Simulation summary

When barium squarate in I4/mcm (temperature: 300 K) is calculated with r²SCAN, the median mean free path (MFP) of heat-conducting phonons is 37 nm, the median vg (heat carriers) is 2.4 km/s and the median relaxation time of heat-carrying phonons is 12 ps.